Formula, System, Theory, Remark, Transition-state energy (relative to the separated reactants) [eV], Activation barrier (from the adsorbed state) [eV]
amorphous SiO2 with 4.1 OH per nm², "reaction [C8H17O3P]H* + RuO4 → [C8H17O3P]ORuO2(OH)* at a full inhibitor layer of octylphosphonic acid (bound by OctPO3H2 + OH* → PC8H18O3* + H2O; 4.1 per nm²), less one molecule per cell,, 1.45 nm² cell", optB88-vdW//r²SCAN+rVV10, not checked against measurements; an unconfirmed saddle; one patch of a glass that a learned potential made; the reference layer relaxed to a lower form; the slab has a lower form, 0.68, 1.27